{"formula": "inverse Heusler Fe2CoSi", "sg": "F-43m", "case": "+2% biaxial strain in the (001) plane", "xc": "r2SCAN meta-GGA", "mean in-plane stress σ_∥ (positive = tensile) [GPa]": 4.994}
{"formula": "intermetallic Zn2GaAl", "sg": "#12", "case": "ε_biax = +1.2% in the (001) plane", "xc": "r2SCAN meta-GGA", "mean in-plane stress σ_∥ (positive = tensile) [GPa]": 0.818}
{"formula": "intermetallic TiRh7", "sg": "#225", "case": "ε_biax = -2% in the (110) plane", "xc": "r2SCAN meta-GGA", "mean in-plane stress σ_∥ (positive = tensile) [GPa]": -12.25}
{"formula": "intermetallic Pd5ZnBi", "sg": "#123", "case": "ε_biax = +3% in the (001) plane", "xc": "r2SCAN meta-GGA", "mean in-plane stress σ_∥ (positive = tensile) [GPa]": 2.047}
{"formula": "orthorhombic CaZrO3", "sg": "Pnma", "case": "+2.4% biaxial strain in the (010) plane, other dimensions held", "xc": "r2SCAN meta-GGA", "mean in-plane stress σ_∥ (positive = tensile) [GPa]": 8.751}
{"formula": "Pb3HgSe2Te2", "sg": "#65", "case": "+2.4% biaxial strain in (010), no Poisson relaxation", "xc": "r2SCAN meta-GGA", "mean in-plane stress σ_∥ (positive = tensile) [GPa]": 2.868}
{"formula": "wolframite-type gallium tantalate", "case": "+3% biaxial strain in (001), no Poisson relaxation", "xc": "r2SCAN meta-GGA", "mean in-plane stress σ_∥ (positive = tensile) [GPa]": 13.18}
{"formula": "ytterbium scandium rhodium telluride YbScRh2Te2", "sg": "#115", "case": "+1% biaxial strain in (001), no Poisson relaxation", "xc": "r2SCAN meta-GGA", "mean in-plane stress σ_∥ (positive = tensile) [GPa]": 2.255}
{"formula": "D019 Fe3Ge", "sg": "P63/mmc", "case": "-1.2% biaxial strain in the (0001) plane", "xc": "DFT (PBEsol)", "mean in-plane stress σ_∥ (positive = tensile) [GPa]": -5.402}
{"formula": "Sb2InSn", "sg": "#123", "case": "ε_biax = -1% in the (001) plane", "xc": "r2SCAN+D3(BJ)", "mean in-plane stress σ_∥ (positive = tensile) [GPa]": -1.657}
{"formula": "Mg4Ba4AsP3O2", "sg": "#38", "case": "ε_biax = -3% in the (010) plane", "xc": "r2SCAN meta-GGA", "mean in-plane stress σ_∥ (positive = tensile) [GPa]": -4.526}
{"formula": "barium lead tin oxide BaPbSn2O6", "sg": "#25", "case": "ε_biax = -4.5% in the (010) plane", "xc": "r2SCAN meta-GGA", "mean in-plane stress σ_∥ (positive = tensile) [GPa]": -18.38}